Simulation summary

crystal & system & method & remark & result \\
\hline
adsorbed ZnCl2 on W(110) & - & RPBE//rev-vdW-DF2 & the same calculation in rev-vdW-DF2 missed its lab check on binding energies; some starts fell apart, so it may be short-lived & Gibbs adsorption energy within the harmonic approximation at 200 °C and 10 Pa -0.08 eV; Gibbs adsorption energy within the harmonic approximation at 300 °C and 10 Pa 0.14 eV; Gibbs adsorption energy within the harmonic approximation at 400 °C and 10 Pa 0.37 eV \\
Al(CH3CH(CH2)CH3)2(MeCp) adsorbed on Al-terminated D023-ZrAl3(110) & - & r2SCAN+rVV10//rev-vdW-DF2 & the same calculation in rev-vdW-DF2 missed its lab check on binding energies & Gibbs adsorption energy within the harmonic approximation at 200 °C and 10 Pa 0.17 eV; Gibbs adsorption energy within the harmonic approximation at 300 °C and 10 Pa 0.49 eV; Gibbs adsorption energy within the harmonic approximation at 400 °C and 10 Pa 0.80 eV \\
Al(C2H5)2Cl on Al/Cu-terminated θ-CuAl2(101) & - & rev-vdW-DF2 & this method missed its lab check on binding energies & Gibbs adsorption energy within the harmonic approximation at 200 °C and 10 Pa -0.14 eV; Gibbs adsorption energy within the harmonic approximation at 300 °C and 10 Pa 0.12 eV; Gibbs adsorption energy within the harmonic approximation at 400 °C and 10 Pa 0.38 eV \\
CH2F2 adsorbed on Rh(100) & - & r2SCAN+rVV10//rev-vdW-DF2 & the same calculation in rev-vdW-DF2 missed its lab check on binding energies & Gibbs adsorption energy within the harmonic approximation at 200 °C and 10 Pa 0.71 eV; Gibbs adsorption energy within the harmonic approximation at 300 °C and 10 Pa 0.91 eV; Gibbs adsorption energy within the harmonic approximation at 400 °C and 10 Pa 1.11 eV \\
F_ad on Pt(111) & - & RPBE//rev-vdW-DF2 & the same calculation in rev-vdW-DF2 missed its lab check on binding energies & Gibbs adsorption energy within the harmonic approximation at 200 °C and 10 Pa -1.69 eV; Gibbs adsorption energy within the harmonic approximation at 300 °C and 10 Pa -1.49 eV; Gibbs adsorption energy within the harmonic approximation at 400 °C and 10 Pa -1.29 eV \\
Al(Me-amd)(C2H5)2 adsorbed on Al/Ni-terminated NiAl(110) & Me-amd: N,N'-dimethylacetamidinate & rev-vdW-DF2 & this method missed its lab check on binding energies & Gibbs adsorption energy within the harmonic approximation at 200 °C and 10 Pa 0.25 eV \\
MoO2Br–MoSi2(110) adsorption system (tetragonal substrate, molybdenum/silicon surface termination) & - & optB88-vdW//rev-vdW-DF2 & the same calculation in rev-vdW-DF2 missed its lab check on binding energies & Gibbs adsorption energy within the harmonic approximation at 200 °C and 10 Pa -3.13 eV; Gibbs adsorption energy within the harmonic approximation at 300 °C and 10 Pa -2.84 eV; Gibbs adsorption energy within the harmonic approximation at 400 °C and 10 Pa -2.55 eV \\
iPr-dad adsorbed on Ni/Si-terminated NiSi(010) (axes b < a < c) & iPr-dad: 1,4-diisopropyl-1,4-diazabutadiene & rev-vdW-DF2 & this method missed its lab check on binding energies & Gibbs adsorption energy within the harmonic approximation at 200 °C and 10 Pa -1.69 eV; Gibbs adsorption energy within the harmonic approximation at 300 °C and 10 Pa -1.37 eV; Gibbs adsorption energy within the harmonic approximation at 400 °C and 10 Pa -1.05 eV \\